formula, space group, functional, shear elastic modulus [GPa], E [GPa], Poisson's coefficient ν, theoretical density [g cm⁻³], B [GPa], universal anisotropy index (5G_V/GR + KV/KR − 6)
La₂AuAl, "P4/mmm, No. 123", DFT (r2SCAN), 24.3, 64.1, 0.32, 7.62, 58.9, 0.48
Li(O₂)₄, "R-3m, No. 166", DFT (r2SCAN), 11.2, 28.2, 0.26, 2.05, 19.0, 0.36
Pr₅Ru₁₉P₁₂, "P-62m, No. 189", DFT (r2SCAN), 95.7, 250, 0.30, 9.05, 212, 0.27
YBi₂O₄I, "P4/mmm, No. 123", DFT (r2SCAN), 41.5, 105, 0.26, 7.83, 66.1, 1.3
Ca₃NiCu₈, "R-3m, No. 166", DFT (r2SCAN), 33.1, 88.4, 0.34, 6.11, 89.2, 0.21
C₄H₉Br₂NO₂Pb₂, "P-1, No. 2", r2SCAN+rVV10, 6.5, 17.2, 0.33, 4.35, 16.3, 1.2
La2YMg6, P6/mmm, DFT (r2SCAN), 24.3, 59.6, 0.23, 3.41, 35.7, 0.47
Sc₄PdAu₂Ga, "R-3m, No. 166", DFT (r2SCAN), 40.0, 107, 0.34, 8.24, 109, 0.70